First-principles data

With r2SCAN+rVV10, we obtain for the reaction SiH3CH3(g) → SiH2CH3* + H* (dissociative adsorption; SiH2CH3 goes to the C atom and H to the Si atom) at the two atoms of one dimer (bare Si and bare C) on clean Si(001)-2×1 (2.36 nm² cell) a d(Si–C) at the TS (bond formed) of 2.62 Å, a d(H–Si) at the TS (bond formed) of 1.65 Å, a TS bond length of the Si–H bond that is cleaved of 1.63 Å and a lower bound on the imaginary frequency of the transition state of 130 cm-1.